formula, symmetry, system, theory, surface energy σ [J m⁻²]
Zn2NiTi, F-43m, "(331) slab, no spin", r2SCAN meta-GGA, 1.88